DFT results

r2SCAN run on spinel nickel cobalt sulfide finished: E_f = -0.57 eV per atom
PBEsol run on BaZrPt4 (space group F-43m, #216) finished: E_f = -0.54 eV per atom
PBE+U run on Ag2ZnV2F14 (space group C2/m, #12) finished: E_f = -2.41 eV per atom
LDA run on Fe2CoNi (space group P4/mmm, #123) finished: E_f = 0.09 eV per atom
PBE run on InGaSe2 (space group I222) (remark: doubtful: it includes the strain energy of another functional's geometry) finished: E_f = -0.44 eV per atom
MACE-MPA-0 (machine-learned potential) run on CoRuSn4 (space group P4/mmm) finished: E_f = -0.09 eV per atom
SevenNet-l3i5 (machine-learned potential) run on Y2ScBN4 (space group I4/mmm, #139) finished: E_f = -0.72 eV per atom
r2SCAN run on Sr2ZrTiO6 (space group Amm2, #38) (remark: doubtful: it includes the strain energy of another functional's geometry) finished: E_f = -3.53 eV per atom